| Formula | Symmetry | Case | measured | Functional | Remark | Result |
|---|---|---|---|---|---|---|
| NaCrTeS₄ | P2/m | - | - | DFT (PBE) | - | largest single-site spin moment (m_max) 2.860 μB |
| InGa₂AlO₆ | R3 | - | - | DFT-LDA | - | modulus of rigidity (Hill average) 96.76 GPa; Young's modulus (Voigt–Reuss–Hill average) 253.5 GPa; single-crystal elastic constant C11 390.4 GPa; single-crystal elastic constant C12 180.0 GPa; single-crystal elastic constant C13 134.4 GPa |
| HgCu7S6Te2 | P3m1 | - | - | SevenNet-0 (machine-learned potential) | - | lowest Γ-point phonon frequency excluding acoustic modes (imaginary reported as negative) 14.36 cm^-1 |
| Ca₂TiGeO₆ | P4/mmm | - | - | DFT (PBEsol) | doubtful | conduction-band effective mass 0.56 m_e |
| KLaTi₂O₆ | Amm2 | - | - | HSEsol | - | calculated lowest direct band-gap energy E_dir 3.518 eV |
| SrHfO3 | Cmcm | - | SrHfO3 (monoclinic): formation enthalpy = -1783.6 kJ/mol, or -3.6972 eV/atom (298 K) | DFT (PBEsol) | - | E_f -3.51 eV per atom |
| AlBN2 | R3m | +1% biaxial strain in the (0001) plane, other dimensions held | - | DFT (PBE) | - | ⟨d_NN⟩ 1.658 angstrom; shortest Al–X distance (X in the first shell) 1.825 angstrom; longest Al bond length in the first coordination shell 1.893 angstrom |
| SnSi₅ | I4̄m2 | - | - | GFN1-xTB (tight binding) | - | lowest Γ-point phonon frequency excluding acoustic modes (imaginary reported as negative) 66.56 cm^-1 |
| Al₂GaN₃ | P3m1 | - | - | DFT (PBEsol) | - | cell volume per atom 10.8 Å³/atom |
| MnCoP | Pnma | under biaxial strain of -2.25% in the (001) plane | - | DFT (PBE) | - | N(E) within ~0.4 eV of E_F 0.511 states/eV per atom; electron spin polarization in an energy window around E_F -17.63 %; largest single-site spin moment (m_max) 2.626 μB; average in-plane stress (tensile positive) -8.405 GPa |
| CoPtGeSi | P2₁ | - | - | DFT-LDA | - | N(E) within ~0.2 eV of E_F 0.402 states/eV per atom |
| WSeTe | - | sheet, +1.2% biaxial strain in its plane | - | DFT (PBEsol) | doubtful | electron affinity 4.02 eV |